GFN1-xTB (tight binding) predicts that GeSi11 (P-4m2) has a transverse acoustic velocity vT in polycrystalline form of 4.371 km/s and a Debye temperature ΘD from the average sound velocity of 515.5 K.
MACE-MPA-0 (machine-learned potential) predicts that Ti3VRh2Pt2 (Fmmm) (remark: not the ground state) has a transverse acoustic velocity vT in polycrystalline form of 2.512 km/s and a Debye temperature ΘD from the average sound velocity of 340.6 K.
hybrid DFT (HSE06) predicts that La4SnSe2S (I4/mmm) has a transverse acoustic velocity vT in polycrystalline form of 2.487 km/s and a Debye temperature ΘD from the average sound velocity of 266.9 K.
MACE-MPA-0 (machine-learned potential) gives Rh2Ni2MgIn3 (Fmmm) a transverse acoustic velocity vT in polycrystalline form of 2.190 km/s and a Debye temperature ΘD from the average sound velocity of 290.8 K.
DFT (PBEsol) predicts that CdHgC4N4SeS3 (P1) has a transverse acoustic velocity vT in polycrystalline form of 0.910 km/s and a Debye temperature ΘD from the average sound velocity of 107.2 K.
DFT (PBEsol) predicts that V3Ag (Cmmm) has a transverse acoustic velocity vT in polycrystalline form of 2.529 km/s and a Debye temperature ΘD from the average sound velocity of 353.0 K.
DFT (PBEsol) predicts that Pb2CdS3 (Immm) has a transverse acoustic velocity vT in polycrystalline form of 1.935 km/s and a Debye temperature ΘD from the average sound velocity of 224.5 K.
DFT (r2SCAN) gives Au2Cu (I4/mmm) a transverse acoustic velocity vT in polycrystalline form of 1.254 km/s and a Debye temperature ΘD from the average sound velocity of 169.8 K.